DFT results

TeSe<sub>8</sub> (space group P1, No. 1) / DFT-PBE (remark: doubtful) / hole conductivity effective mass (directional harmonic mean): 0.399 m_0
tin mercury selenide SnHgSe<sub>2</sub> (space group Cm, No. 8), 2D sheet, 1-layer / PBE+D3(BJ) / hole conductivity effective mass (directional harmonic mean): 0.848 m_0
KAgBr2 (space group P-3m1) / DFT-PBEsol / hole conductivity effective mass (directional harmonic mean): 1.000 m_0
Sn<sub>3</sub>SSe<sub>5</sub> (space group Cm, No. 8), 2D sheet, 1-layer / DFT (LDA) / hole conductivity effective mass (directional harmonic mean): 0.381 m_0